Simulation summary

Q: What does GW (G₀W₀@PBEsol) give for BiSbTe5 [Cm] (-2% uniaxial strain along [010])?
A: The calculated minimum direct energy gap is 0.911 eV.

Task: estimate the HSEsol result for monoclinic InGaS2 [No. 8] (at the lattice parameters of InGaSe2).
Answer: calculated minimum direct energy gap 2.136 eV

Task: estimate the hybrid DFT (HSE06) result for hexagonal MoN2 [No. 194] (pressurized to 15 GPa).
Answer: calculated minimum direct energy gap 1.753 eV

Q: What does DFT (LDA) give for orthorhombic CaMg2CdO4 [No. 65]?
A: The calculated minimum direct energy gap is 2.844 eV.

Task: estimate the DFT (r2SCAN) result for trigonal InAl3As4 [No. 156] (at the lattice parameters of InAl3P4).
Answer: calculated minimum direct energy gap 1.825 eV

Task: estimate the DD-PBE0 result for trigonal FrLi3S2 [No. 164] (biaxial ε_∥ = +2%, (10-10) plane).
Answer: calculated minimum direct energy gap 5.123 eV

Q: What does HISS give for trigonal Ca3Li2Zn2P4 [No. 164]?
A: The calculated minimum direct energy gap is 1.942 eV and the hole conductivity effective mass (directional harmonic mean) is 0.296 m₀.

Q: What does hybrid DFT (HSE06) give for tetragonal Al2B3N5 [No. 119] (biaxial ε_∥ = +2%, (100) plane)?
A: The calculated minimum direct energy gap is 4.511 eV, the total energy per atom referenced to zero strain is 13.88 meV atom⁻¹ and the avg. in-plane stress (+ = tension) is 14.66 GPa.

Task: estimate the optB88-vdW result for enargite-type Cu3PS4 (biaxial ε_∥ = -0.8%, (001) plane).
Answer: calculated minimum direct energy gap 1.085 eV

Task: estimate the optB88-vdW result for MgZn2S3 [Cmc21].
Answer: calculated minimum direct energy gap 2.599 eV

Task: estimate the HSEsol result for orthorhombic SnSiGe2 [No. 25] (pressurized to 4.5 GPa).
Answer: calculated minimum direct energy gap 0.691 eV

Q: What does DFT (PBEsol) give for rhombohedral Mg2Cd2HgTe5 [No. 160] (biaxial ε_∥ = -1.2%, (0001) plane)?
A: The calculated minimum direct energy gap is 0.543 eV.

Q: What does hybrid DFT (HSE06) give for AlInO2 [I4mm] (+2% uniaxial strain along [110])?
A: The calculated minimum direct energy gap is 3.334 eV.

Task: estimate the hybrid DFT (HSE06) result for monoclinic Li2Al2Se3Te [No. 5].
Answer: calculated minimum direct energy gap 3.543 eV

Task: estimate the hybrid DFT (HSE06) result for hexagonal KCdSb [No. 194].
Answer: calculated minimum direct energy gap 0.726 eV

Task: estimate the LDA+U result for tetragonal Rb3VO4 [No. 121].
Answer: calculated minimum direct energy gap 3.345 eV

Measurements on unstrained Ga2Se3 (β, Cc) find a band gap of 1.98 eV (300 K, electrical).
Q: What does GLLB-SC give for β-Ga2Se3 [Cc] (+4.5% biaxial strain in the (010) plane)?
A: The calculated minimum direct energy gap is 1.987 eV.

Q: What does hybrid DFT (HSE06) give for rhombohedral Cs2SN2 [No. 166]?
A: The calculated minimum direct energy gap is 2.313 eV.

Q: What does hybrid DFT (HSE06) give for tetragonal Cd3SnSe4 [No. 121] (+2% strain applied along the [100] axis)?
A: The calculated minimum direct energy gap is 2.146 eV, the total energy per atom referenced to zero strain is 0.758 meV atom⁻¹ and the uniaxial stress σ (positive in tension) is 0.404 GPa.

Q: What does SOGGA11-X give for monoclinic MgCu2SnSSe3 [No. 8]?
A: The calculated minimum direct energy gap is 3.083 eV.

Task: estimate the HISS result for cubic BaSr3O4 [No. 221] (under biaxial strain of +2% in the (001) plane, other dimensions fixed).
Answer: calculated minimum direct energy gap 4.538 eV, total energy per atom referenced to zero strain 9.385 meV atom⁻¹ and avg. in-plane stress (+ = tension) 3.924 GPa

Q: What does rSCAN give for monoclinic Mg2Nb2O7 [No. 12]?
A: The calculated minimum direct energy gap is 3.988 eV.

Q: What does DFT (PBEsol) give for monoclinic Y3Ag4InSe8 [No. 12]?
A: The calculated minimum direct energy gap is 0.422 eV.

Task: estimate the DFT (PBEsol) result for tetragonal Al4PAs2Sb [No. 121] (+3% strain applied along the [100] axis).
Answer: calculated minimum direct energy gap 0.971 eV

Task: estimate the hybrid DFT (HSE06) result for Fr4BiAsN4 [Fmm2].
Answer: calculated minimum direct energy gap 0.702 eV

Q: What does r2SCAN+rVV10 give for rhombohedral WSTe [No. 160] (pressurized to 1.5 GPa)?
A: The calculated minimum direct energy gap is 1.668 eV.

Q: What does HISS give for rhombohedral MgHg3SeTe3 [No. 160] (biaxial ε_∥ = -1.6%, (0001) plane)?
A: The calculated minimum direct energy gap is 0.473 eV, the total energy per atom referenced to zero strain is 4.439 meV atom⁻¹ and the avg. in-plane stress (+ = tension) is -1.367 GPa.

Task: estimate the GLLB-SC result for zinc-blende SiGe [No. 216].
Answer: calculated minimum direct energy gap 2.282 eV

Q: What does hybrid DFT (HSE06) give for hexagonal RbBaAs [No. 194]?
A: The calculated minimum direct energy gap is 1.301 eV.

Task: estimate the DFT (PBEsol) result for tetragonal Mg2PbGeP4 [No. 82] (at the lattice parameters of Mg2PbGeAs4).
Answer: calculated minimum direct energy gap 0.516 eV

Q: What does hybrid DFT (HSE06) give for CsRbK2Br4 [P2/m] (on the lattice of CsRbK2Cl4)?
A: The calculated minimum direct energy gap is 5.752 eV.

Q: What does hybrid DFT (HSE06) give for tetragonal Rb2SnBr6 [No. 87]?
A: The calculated minimum direct energy gap is 2.502 eV.